Simulation summary

crystal, symmetry, case, method, remark, result, measured
SrTa2O6, P4/mmm, -, HSEsol, -, calculated smallest direct gap 4.067 eV, "SrTa2O6 (orthorhombic, Pnma): band gap 4.4 eV"
TlF, "P4/nmm, tetragonal", at 2 GPa, vdW-DF3-opt2, -, lowest optical-branch frequency at the BZ center (negative for an imaginary mode) 41.08 cm-1, -
YCsTe₂, "P3̄m1, trigonal", -, SCAN+rVV10, -, V/N 39.5 Å³ per atom, -
Ni₂Al₃, "Immm, orthorhombic", +2% equibiaxial strain in (100), LDA, -, electronic density of states near the Fermi level (within about 0.2 eV) 0.434 states/eV per atom, -
PbRhNb, "F4̄3m, cubic", -, GGA-PBEsol, without LO-TO splitting, highest Γ-point phonon frequency 209 cm-1, -
PbCd₂S₃, "P6₃mc, hexagonal", -, vdW-DF-cx, doubtful, directionally averaged hole effective mass (harmonic mean) 1.011 m₀, -
SnSi₂, "Imma, orthorhombic", -, mBEEF, -, electronic density of states near the Fermi level (within about 0.2 eV) 0.058 states/eV per atom, -
BeCsP, "P6₃/mmc, hexagonal", -, sX-LDA, -, calculated smallest direct gap 0.894 eV, -